Computed values

We ran PBE0 on Hf on In's site next to a vacancy of In in bixbyite In2O3 (Ia-3) and found that its binding energy (positive if they attract) (Hf_In(+1) + v_In(-3) → Hf_In–v_In(-2)) is 1.50 eV.
When a random solid solution of MgSi0.375Ge0.625N2 (#33) is calculated with r²SCAN, the mean nearest neighbour distances (Si–N) is 1.76 Å and the mean nearest neighbour distances (Ge–N) is 1.86 Å.
We ran r2SCAN with HSE06 band edges on N on the O site in AgGaO4Zn2 (#121) (in equilibrium with the competing phases the host would decompose into) (remark: further charges may be stable) and found that its formation energy with Fermi level in mid gap is 4.41 eV.
We ran r²SCAN on FeSc2Si2(010) surface (#12) (terminated by FeSc2Si2 over FeSc2Si2) and found that its tensile surface stress averaged over directions is 0.7 N/m.
When F on O's site in SrAu2O4 (I41/a) is calculated with r2SCAN with HSE06 band edges (remark: further charges may be stable), the unpaired electrons (charge +1) is 0.00, the unpaired electrons (charge 0) is 1 and the unpaired electrons (charge -1) is 0.00.
When Ba2N3Ta(001) surface (#15) (terminated by N over Ba, from the bulk band edges) is calculated with HSE06, the electron affinity is 1.38 eV.
We ran r²SCAN on B2 W0.5Mo0.5(100) surface (terminated by half a layer of Mo over W) and found that its surface energy is 3.58 J/m².
When an O interstitial adjacent to S on the O site in β-gallium oxide is calculated with HSE06 (remark: S_O–O_i(+4) can rearrange into a lower defect; S_O–O_i(+4) may not be converged; S_O–O_i(+2) has rearranged away from the named sites; the host may rearrange around S_O–O_i(+4)), the transition level above valence band (+4/+2) is 0.33 eV and the transition level below conduction band (+4/+2) is 3.85 eV.